First-principles data

Q: What does r2SCAN+rVV10 give for neutral O at an interstitial site in Ag₇Cu (#139) (32-atom cell)?
A: The density of states within about 0.4 eV of the Fermi level is 0.262 states/eV per atom.

Q: What does MS-B86bl give for O substituting for N in MoN (Pm-3m) (1 in 12)?
A: The density of states within about 0.4 eV of the Fermi level is 0.371 states/eV per atom.

Task: estimate the rSCAN result for Mo at the Ir position in B2 IrAl (25% Mo).
Answer: density of states within about 0.4 eV of the Fermi level 0.603 states/eV per atom

Q: What does r2SCAN+D3(BJ) give for a neutral S vacancy (4-fold site) in In3S4 (P-1) (35-atom cell)?
A: The density of states within about 0.4 eV of the Fermi level is 0.169 states/eV per atom.

Q: What does PBEsol give for Hf at the Pd position in kotulskite (PdTe) (#194) (1 in 16)?
A: The density of states within about 0.4 eV of the Fermi level is 0.536 states/eV per atom.

Q: What does mTASK give for Zr at the Ti position (next to 1 C and 5 N) in Ti₃HfCN₃ (#38) (8.33% Zr)?
A: The density of states within about 0.4 eV of the Fermi level is 0.313 states/eV per atom.

Task: estimate the optB88-vdW result for Fe3PdPt3Ni2 (Cm).
Answer: density of states within about 0.4 eV of the Fermi level 0.923 states/eV per atom, spin polarisation near the Fermi level -45.22 % and largest spin moment on one atom 3.093 μB

Q: What does GFN1-xTB (tight binding) give for NbW₃S₇Se (#156)?
A: The density of states within about 0.4 eV of the Fermi level is 0.320 states/eV per atom.

Q: What does MVS give for Zr₂Si (#140)?
A: The density of states within about 0.4 eV of the Fermi level is 0.470 states/eV per atom.

Task: estimate the PBEsol result for a neutral Pt monovacancy in YRhPt (#74) (36-atom cell) (remark: doubtful: it relaxed to a cell whose proportions differ from the given one's by over 8%).
Answer: density of states within about 0.4 eV of the Fermi level 0.742 states/eV per atom

Task: estimate the r²SCAN result for K at the Ba position in BaTeSe₂ (#99) (1 in 8).
Answer: density of states within about 0.4 eV of the Fermi level 0.251 states/eV per atom

Q: What does OFR2 give for Ga at the Al position in ZrRhAl₂ (#123) (1 in 16)?
A: The density of states within about 0.4 eV of the Fermi level is 0.568 states/eV per atom.

Task: estimate the PBEsol result for a neutral Ge monovacancy (next to 4 Sn) in ordered Sn₀.₅Ge₀.₂₅Si₀.₂₅ (#8) (24-atom cell).
Answer: density of states within about 0.4 eV of the Fermi level 0.239 states/eV per atom

Task: estimate the r²SCAN result for Pd₂Si (#157).
Answer: density of states within about 0.4 eV of the Fermi level 0.212 states/eV per atom

Q: What does TM give for CoIn2Cu2 (Fmmm)?
A: The density of states within about 0.4 eV of the Fermi level is 0.801 states/eV per atom, the spin polarisation near the Fermi level is -54.98 % and the largest spin moment on one atom is 1.479 μB.

Q: What does r2SCAN+D3(BJ) give for W at the Ta position in TaRu₃B (#221) (1 in 8)?
A: The density of states within about 0.4 eV of the Fermi level is 0.292 states/eV per atom.

Q: What does HSE06 give for Ag at the vanadium position in C15 TaV₂ (1 in 16)?
A: The density of states within about 0.4 eV of the Fermi level is 0.474 states/eV per atom.

Task: estimate the r²SCAN result for Cd at the Ga position in Zn₂Ga (#139) (1 in 9).
Answer: density of states within about 0.4 eV of the Fermi level 0.227 states/eV per atom

Task: estimate the MS-B86bl result for a neutral Sc-on-Te antisite (site 2 of 3) in Sc₄SiTe₃ (#13) (32-atom cell).
Answer: density of states within about 0.4 eV of the Fermi level 0.563 states/eV per atom

Task: estimate the HSE12 result for B at the C position (next to 1 C) in YC₂ (#12) (1 in 16).
Answer: density of states within about 0.4 eV of the Fermi level 0.146 states/eV per atom

Task: estimate the r2SCAN+SOC result for a neutral C monovacancy (next to 6 Ta) in Ta₃Nb₃W₂C₄ (#156) (48-atom cell).
Answer: density of states within about 0.4 eV of the Fermi level 0.382 states/eV per atom

Task: estimate the HISS result for Ga at the In position in ZrRhNiIn (#216) (1 in 8).
Answer: density of states within about 0.4 eV of the Fermi level 0.553 states/eV per atom

Q: What does GFN1-xTB (tight binding) give for Zr₂CuS₄ (#141)?
A: The density of states within about 0.4 eV of the Fermi level is 1.754 states/eV per atom.

Task: estimate the vdW-DF2 result for Hf₃Sc₃Ru₄Ni₂ (#139).
Answer: density of states within about 0.4 eV of the Fermi level 0.545 states/eV per atom

Q: What does LDA give for SrV3O8 (C2/m)?
A: The density of states within about 0.4 eV of the Fermi level is 0.328 states/eV per atom, the spin polarisation near the Fermi level is 77.47 % and the largest spin moment on one atom is 0.773 μB.

Task: estimate the r2SCAN+SOC result for Rb substituting for Ba in BaPt2In (P63/mmc) (1 in 8).
Answer: density of states within about 0.4 eV of the Fermi level 0.401 states/eV per atom

Q: What does HISS give for a neutral Ge monovacancy in Ta₂Ge (#140) (24-atom cell)?
A: The density of states within about 0.4 eV of the Fermi level is 0.455 states/eV per atom.

Task: estimate the r2SCAN+D3(BJ) result for vanadium at the Pd position (next to 5 Pd and 5 Ti) in Ti₃Pd₅ (#123) (1 in 20).
Answer: density of states within about 0.4 eV of the Fermi level 0.641 states/eV per atom, spin polarisation near the Fermi level 3.65 %, net spin moment of the cell 4.138 μB and largest spin moment on one atom 2.255 μB

Task: estimate the r²SCAN result for La at the Sr position (site 3 of 3) in Sr₅Au₄Ge (#123) (1 in 20).
Answer: density of states within about 0.4 eV of the Fermi level 0.562 states/eV per atom

Task: estimate the PBEsol result for CaAu (#63).
Answer: density of states within about 0.4 eV of the Fermi level 0.508 states/eV per atom

Task: estimate the r2SCAN+SOC result for Ni at the Ti position in Ti₄Co₇Ge₆ (#229) (25% Ni).
Answer: density of states within about 0.4 eV of the Fermi level 0.551 states/eV per atom

Task: estimate the PBEsol result for Ba₂CuWO₆ (#139) (remark: doubtful: the moment doesn't fit the electron count, so bands are partly filled on this k-mesh).
Answer: density of states within about 0.4 eV of the Fermi level 0.152 states/eV per atom, spin polarisation near the Fermi level -21.89 % and largest spin moment on one atom 0.580 μB